When cubic RuCuZnSn (F-43m, #216) is calculated with DFT-PBEsol (remark: doubtful: differences from other cells or methods may come from unequal k-meshes, smearings or other settings), the lowest optical phonon frequency at Γ (imaginary shown as negative) is 118.7 cm-1. When InAlSe3 (C2/m) (at 3 GPa) is calculated with r2SCAN+D3(BJ), the lowest optical phonon frequency at Γ (imaginary shown as negative) is 42.13 cm-1. We ran DFT-PBEsol on orthorhombic Sc2TiTe4 (Cmmm, #65) (same cell size and shape as Sc2HfTe4) and found that its lowest optical phonon frequency at Γ (imaginary shown as negative) is 35.98 cm-1. We ran DFT-HSE06 on K2SrSnTe4 (I-42m) and found that its lowest optical phonon frequency at Γ (imaginary shown as negative) is 48.74 cm-1. When RbPBr6 (C2/m) is calculated with DFT-r2SCAN, the lowest optical phonon frequency at Γ (imaginary shown as negative) is 22.80 cm-1. When K5H4F (Immm) is calculated with PBEsol+D3, the lowest optical phonon frequency at Γ (imaginary shown as negative) is 74.78 cm-1. We ran r2SCAN+D3(BJ)-ATM on LN-type ZnSnO3 (under biaxial strain of +3% in the (11-20) plane) and found that its lowest optical phonon frequency at Γ (imaginary shown as negative) is 97.11 cm-1, its orientationally averaged electronic relative permittivity εr,∞ is 4.436 and its directionally averaged long-wavelength refractive index is 2.106. We ran MACE-MPA-0 (machine-learned potential) on BaZrS3 (Cmmm) and found that its lowest optical phonon frequency at Γ (imaginary shown as negative) is 31.83 cm-1. When BeZn3O4 (I-42m) (at 7.5 GPa) is calculated with DFT-HSE06, the lowest optical phonon frequency at Γ (imaginary shown as negative) is 149.0 cm-1. When rhombohedral In5NP2As2 (R3m, #160) is calculated with MACE-MPA-0 (machine-learned potential), the lowest optical phonon frequency at Γ (imaginary shown as negative) is 33.55 cm-1. When orthorhombic CaSiPAs (I212121, #24) is calculated with PET-OMAD-S (machine-learned potential), the lowest optical phonon frequency at Γ (imaginary shown as negative) is 65.82 cm-1. When orthorhombic HfNbC (Fmmm, #69) is calculated with PET-OMat-S (machine-learned potential), the lowest optical phonon frequency at Γ (imaginary shown as negative) is 75.46 cm-1. When trigonal InAl3N2As2 (P3m1, #156) (sheared by +2.4% between the [1-100] and [11-20] axes) is calculated with MACE-MPA-0 (machine-learned potential), the lowest optical phonon frequency at Γ (imaginary shown as negative) is 58.43 cm-1. We ran DFT-r2SCAN on tetragonal NbW3 (P4/mmm, #123) and found that its lowest optical phonon frequency at Γ (imaginary shown as negative) is 150.4 cm-1. We ran rVV10 on Zr2Sn3S4Se6 (P3m1) and found that its lowest optical phonon frequency at Γ (imaginary shown as negative) is 13.22 cm-1. When tetragonal VMnGa (I4mm, #107) ([001] axis strained uniaxially by -0.75%) is calculated with DFT-HSE06, the lowest optical phonon frequency at Γ (imaginary shown as negative) is 198.0 cm-1.